DFT results

1. wurtzite cadmium selenide (#186): WC calculated electronic band gap 0.52 eV; vs observed: band gap = 1.73 eV (wurtzite, at Γ)